Simulation summary

Calculations on SbO2IF8 (space group P21/c) (at 4 GPa) with r2SCAN+D3(BJ) yield a longest distance from F to its first shell of neighbours of 1.871 Å and a change in volume of -13.20 %. Calculations on magnesium gallium fluoride (MgGaF5) (space group C2/c) ((100)-plane biaxial strain: -2.4%) with HSE06 yield a longest distance from F to its first shell of neighbours of 1.989 Å and a strain normal to the (100) plane of 0.296 %. Calculations on C6H2F4 (space group P2_1/c) with r2SCAN+D3(BJ) yield a longest distance from F to its first shell of neighbours of 1.342 Å. With rVV10, we obtain for XeC2O4F2 (space group C2/m) (at a pressure of 1.5 GPa) a longest distance from F to its first shell of neighbours of 2.055 Å and a change in volume of -9.039 %.